Computed values

With r2SCAN with semicore states, we obtain for an O atom (bonded to 1 In and 2 Ga at 1.86 to 2.17 Å) in amorphous InGaZnO_x (In/Ga/Zn molar ratio 2/3/1) (non-defective cell, melt-quench realization 6) (remark: such values missed their lab check; a learned potential made the glass; the sign means little, as η is near 1) a quadrupole coupling C_Q of ¹⁷O of 5.72 MHz.
With harmonic transition-state theory on rev-vdW-DF2, we obtain for the reaction CH3OH* → CH3O* + H* on Ru(0001) precovered with 1.3 dmbd per nm² (1.59 nm² cell, dmbd: 2,3-dimethylbutadiene) (remark: this method missed its lab check on clean surfaces' barriers) a log10 of the forward rate constant in s⁻¹ (200 °C) of 9.0, a log10 of the forward rate constant in s⁻¹ (300 °C) of 9.6, a log10 of the forward rate constant in s⁻¹ (400 °C) of 10.1 and a log10 of the backward rate constant in s⁻¹ (300 °C, per site at unit coverages) of 3.2.
Calculations on a surface Zn atom (bonded to 3 O, and to N of the adsorbate; 1.2 Å below the adsorbate-free surface's top heavy atom) beside the adsorbed product of the step O-SnMe(NMe2)2* + H2O → O-SnMe(NMe2)(OH)* + HNMe2 (earlier: SnMe(NMe2)3 binds at O-H and loses NMe2 as HNMe2) on hydroxylated wurtzite ZnO(0001), with 5.6 bridging OH per nm² (coverage 0.92 per nm²) with PBEsol ΔSCF on r2SCAN+rVV10 geometries (remark: its lab check passed, but had no case like this; the slab has an unscreened polarization field; the slab's own field lowers the top's lines by roughly 0.2 eV against the substrate's; the product may have lower forms) yield a core-level Zn 2p3/2 binding-energy shift (relative to the substrate's own line) of 0.20 eV.
Calculations on a gallium–tungsten defect pair (Ga_{Hf}–W_{Hf}) in HfO₄Zr (#7) (polar orthorhombic phase, Hf and Zr in alternate (001) planes, charge -2, spin 3/2, about C1 symmetry, nucleus: Ga with 6 O at 1.93 to 2.19 Å, part of the defect, 3.52 Å from the atom with the most spin) with HSE yield a net spin on the atom (in its Voronoi cell) of 0.006 electrons, a net s spin on the atom (in its PAW sphere) of 0.005 electrons, a net p spin on the atom (in its PAW sphere) of 0.003 electrons and a net d spin on the atom (in its PAW sphere) of 0.001 electrons.